Simulation summary

We ran r2SCAN+rVV10 on the reaction Hf(MeCp)2Me2 → HfC13H17* + CH3* (Hf(MeCp)2Me2 = dimethylbis(methylcyclopentadienyl)hafnium) on amorphous MoO3 with 4.1 OH per nm² (a model of molybdenum's native oxide) (1.46 nm² cell) (remark: its electronic state is in doubt; one patch of a glass that a learned potential made) and found that its QTAIM charge of the reacting Hf atom at the transition state is 2.13 e and its QTAIM charge of the reacting C atom at the transition state is -0.12 e. We ran r2SCAN+rVV10 on the reaction HfCl4 → HfCl3* + Cl* at a full inhibitor layer of CF3C2H4SH (bound by CF3C2H4SH → C3H4SF3* + ½ H2; 5.7 per nm²), less one molecule per cell, on Ru(0001) (clean surface) (1.57 nm² supercell) (remark: the inhibitors move aside, over an unknown barrier; the reference layer relaxed to a lower form) and found that its QTAIM charge of the reacting Hf atom at the transition state is 2.18 e and its QTAIM charge of the reacting Cl atom at the transition state is -0.56 e. When the reaction [C4H9S]* + ZnEt2 → Et* + [C4H9S]ZnEt (ZnEt2 = diethylzinc) at a full inhibitor layer of butanethiol (bound by BuSH + OH* → C4H9S* + H2O; 3.3 per nm²), less one molecule per cell, on amorphous HfO2 with 6.7 OH per nm² (1.19 nm² cell) is calculated with r2SCAN+rVV10 (remark: one patch of a glass that a learned potential made), the QTAIM charge of the reacting Hf atom at the transition state is 2.68 e, the QTAIM charge of the reacting S atom at the transition state is -0.64 e, the QTAIM charge of the reacting Zn atom at the transition state is 0.85 e and the QTAIM charge of the reacting C atom at the transition state is -0.51 e.